{"formula": "Sc2RuAl", "sg": "Fm-3m", "xc": "r2SCAN, for the best-conducting or the mean polarisation", "remark": "above a zero of ε1 at 0.95 eV that is too damped to count", "lowest plasmon energy for the most conductive or the average polarisation [eV]": 14.24}
{"formula": "W4N8H7", "sg": "R3m", "xc": "r2SCAN, from the optical spectrum", "Drude plasma frequency [eV]": 2.02}
{"formula": "Li4Cu2Te3", "sg": "P-3m1", "xc": "r2SCAN+D4", "mean atomic volume [Å³/atom]": 20.9}
{"formula": "PdPtSe2", "sg": "Pmmm", "case": "carriers: both", "xc": "HSE06", "HSE06 minimum same-k energy spacing from the lowest conduction band to the next near the conduction band minimum (up to 5 eV) [eV]": 1.96, "HSE06 hole effective mass along the lightest direction [m₀]": 0.31, "maximum effective mass of holes over all directions with the HSE06 hybrid functional [m₀]": 0.81, "assured hole density-of-states effective mass (HSE06) [m₀]": 0.54, "valence-band Nv*K* at the HSE06 level": 1.1, "assured p-type complexity factor at the HSE06 level": 1.1}
{"formula": "rhombohedral Pt₁₆Sn₁₆S₁₅", "sg": "No. 146", "xc": "r2SCAN", "E_compound − E_competing phases [meV/atom]": 49}
{"formula": "hexagonal LiBeP", "sg": "No. 186", "case": "temperature: 300, grain: 20", "xc": "r2SCAN+rVV10", "c-axis phonon thermal conductivity κph at T = 300 K (Boltzmann transport equation, r²SCAN meta-GGA) [W m⁻¹ K⁻¹]": 11.73}
{"formula": "Cs2HgSnTe4", "sg": "I-42m", "xc": "r2SCAN+rVV10", "heat of formation [eV atom⁻¹]": -0.73}
{"formula": "triclinic Tl₂Hg₄GaCl₉", "sg": "No. 2", "xc": "HSEsol", "net spin moment [μB/atom]": 0.00}
{"formula": "rhombohedral LaBi₂Te₄I", "sg": "No. 160", "xc": "optB86b-vdW", "heat of formation [eV atom⁻¹]": -0.65}
{"formula": "Cs4RbSiBiAs2", "sg": "P21/m", "case": "(10-1) surface", "xc": "r2SCAN", "specific surface energy [J/m^2]": 0.14}
{"formula": "rhombohedral Ti₃Nb₉AlSb₃", "sg": "No. 146", "xc": "isotropic Eliashberg theory in r2SCAN", "r2SCAN-based critical temperature within the isotropic Migdal–Eliashberg formalism [K]": 16.3}
{"formula": "orthorhombic Ba₃Au₄Ga₄(114)", "sg": "No. 71", "xc": "r2SCAN", "WF [eV]": 2.92}